First-principles data

crystal  space group  system  theory  remark  result
tetragonal PdCuIn4  I422  -  LDA  doubtful  average DOS within approximately ±0.2 eV of the Fermi level 0.406 states/eV per atom
RhCu  P4mm  -  LDA  -  average DOS within approximately ±0.2 eV of the Fermi level 1.212 states/eV per atom
trigonal V2Ru  P-3m1  at the lattice parameters of Ta2Ru  SCAN  -  average DOS within approximately ±0.2 eV of the Fermi level 0.644 states/eV per atom
Ba4Ag  Pm-3m  -  vdW-DF-C09  -  average DOS within approximately ±0.2 eV of the Fermi level 0.852 states/eV per atom
tetragonal LaNiAs  I41md  -  PBEsol  -  average DOS within approximately ±0.2 eV of the Fermi level 0.552 states/eV per atom; G_Hill 45.52 GPa; modulus of elasticity (Hill average) 119.7 GPa; elastic modulus C11 168.7 GPa; elastic modulus C12 65.81 GPa; elastic modulus C13 80.39 GPa
orthorhombic ZrGe2  Fddd  -  r2SCAN  -  average DOS within approximately ±0.2 eV of the Fermi level 0.313 states/eV per atom
tetragonal PtNi3Ge2  P4mm  -  WC  -  average DOS within approximately ±0.2 eV of the Fermi level 0.235 states/eV per atom
tetragonal W3TiCN3  P4mm  -  r²SCAN+SOC  -  average DOS within approximately ±0.2 eV of the Fermi level 0.428 states/eV per atom
orthorhombic B5N3As2  Imm2  at the lattice parameters of B5N3P2  PBEsol  -  average DOS within approximately ±0.2 eV of the Fermi level 0.042 states/eV per atom
orthorhombic Ta2CuRuNi2Ga2  C222  -  SG4  -  average DOS within approximately ±0.2 eV of the Fermi level 0.504 states/eV per atom
hexagonal Y3RhIn2Al3  P-62m  -  optPBE-vdW  doubtful  average DOS within approximately ±0.2 eV of the Fermi level 0.421 states/eV per atom
Sn2Si3  Imm2  at 6 GPa  r²SCAN+SOC  -  average DOS within approximately ±0.2 eV of the Fermi level 0.063 states/eV per atom
orthorhombic Y2Ir2Ga  Immm  -  r2SCAN  -  average DOS within approximately ±0.2 eV of the Fermi level 0.507 states/eV per atom
cubic ScMnNiPt  F-43m  at the lattice parameters of ScMnRhPt  HISS  -  average DOS within approximately ±0.2 eV of the Fermi level 0.209 states/eV per atom; spin polarization P close to the Fermi level 84.78 %; maximum site-projected spin moment 4.513 μB
orthorhombic Cu2GeSe3  -  +1% (010) biaxial strain  LDA  -  average DOS within approximately ±0.2 eV of the Fermi level 0.170 states/eV per atom
tetragonal Ti2HfGa5  I4mm  -  vdW-DF3-opt1  -  average DOS within approximately ±0.2 eV of the Fermi level 0.547 states/eV per atom